Simulation summary

- defect chalcopyrite cadmium aluminum selenide (space group I-4): r2SCAN+rVV10 mass per unit volume 4.48 g/cm3, energy above the lowest-energy combination of other phases -21 meV atom⁻¹, E<sub>coh</sub> per atom 3.76 eV/atom [measured: density 4.54 g/cm³ (defect chalcopyrite)]